At the r2SCAN level, Zr5CdPb3 (P63/mcm) shows a net magnetic moment μ of 0.00 μB/atom.
At the r2SCAN+rVV10 level, AgSbO3 (Fd-3m) shows a net magnetic moment μ of 0.00 μB/atom.
According to r2SCAN, HgNb₂TaTi₄ (I4/mmm, No. 139) has a net magnetic moment μ of 0.29 μB/atom.
At the r2SCAN+rVV10 level, Cs2RbYbCl5 (P4/mmm) shows a net magnetic moment μ of 0.00 μB/atom.
At the r2SCAN+U+rVV10 level, WNiCsCl₆ (P312, No. 149) (remark: the magnetic order is undecided) shows a net magnetic moment μ of 0.11 μB/atom.
At the r2SCAN level, Fe9Si3O16 (C2) shows a net magnetic moment μ of 1.00 μB/atom.
According to PBEsol, FeYSi (P4/nmm, No. 129) has a net magnetic moment μ of 0.00 μB/atom.
At the r2SCAN level, RbFeScF6 (I-4m2) shows a net magnetic moment μ of 0.44 μB/atom.